At the HSE level, the Al-C pair (Al(B)–C(B)) in hexagonal boron nitride (at the measured lattice, charge 0, spin 1/2, about C1 symmetry, nucleus: N with 1 C at 1.40 Å and 2 B at 1.43 to 1.46 Å, 1.4 Å from the atom with the most spin) shows a smallest-magnitude principal value of the ¹⁴N hyperfine tensor of 0.90 MHz, a ¹⁴N HFC principal value Aii (second largest in magnitude) of -3.78 MHz, a principal ¹⁴N hyperfine coupling constant of largest magnitude of -3.83 MHz and a core-polarization correction to the ¹⁴N Fermi-contact hyperfine coupling of -0.38 MHz. At the HSE level, interstitial Pt in wurtzite GaN (P63mc) (charge +3, spin 1/2, about C1 symmetry, nucleus: N with 4 Ga at 1.98 to 2.03 Å and 1 Pt at 2.37 Å, 2.37 Å from the atom with the most spin) (remark: this charge is never the stable one) shows a smallest-magnitude principal value of the ¹⁴N hyperfine tensor of 31.9 MHz, a ¹⁴N HFC principal value Aii (second largest in magnitude) of 32.0 MHz, a principal ¹⁴N hyperfine coupling constant of largest magnitude of 55.7 MHz and a core-polarization correction to the ¹⁴N Fermi-contact hyperfine coupling of -7.73 MHz.